First-principles data

When Co3CrC3 (#194) is calculated with DFT (PBE), the calculated gap between filled and empty bands at the mesh's k-points, which can be wider than the band gap (0 if under 0.1 eV) is 0.00 eV.